DFT results

Ni3Al (space group No. 221), Cu3Au-type (L1_2), tensile loading in the [110] direction, zero transverse and shear stresses / PBEsol / d_min(Ni–Ni) at peak stress (neighbor pairs of the unstrained lattice) 2.47 Å / max. Ni-Ni interatomic distance at max. stress (zero-strain neighbor list) 2.68 Å / shortest interatomic distance d(Ni–Al) at the highest stress for pairs that were neighbours before straining 2.47 Å / maximum Ni–Al bond length at peak stress (bonds as defined in the unstrained crystal) 2.68 Å